NbO in Pm-3m, cubic
functional: r2SCAN+rVV10
net magnetization: 0.00 μB per atom

BSe in R-3m
functional: r2SCAN+D4
sliding energy barrier: 1.52 meV Å⁻²
barrier height for layer gliding (at the higher-barrier gap where there are two): 1.52 meV Å⁻²

CuNb3F18 in R-3
functional: HSE
theoretical band gap with SOC: 3.68 eV

Cu3TaTe4 in Fmm2, orthorhombic
functional: r2SCAN+rVV10
modulus of rigidity: 24 GPa
modulus of elasticity: 60 GPa

KPtGa6 in P4/nbm, tetragonal
functional: r²SCAN
average volume per atom: 21.8 A^3/atom

La7O7(O2)4 in Cm
functional: r²SCAN
theoretical bandgap: 0.10 eV

La2SnO in P3121, trigonal, (02-21) facet
functional: r²SCAN
E_surf: 0.79 J m-2

Fe2Co in I4/mmm
functional: r²SCAN
density: 8.22 g/cc
decomposition energy ΔEd (compound minus competing phases): -1 meV atom⁻¹
cohesive energy (E_coh): 4.84 eV/atom
density of states at the Fermi level: 0.30 per eV per atom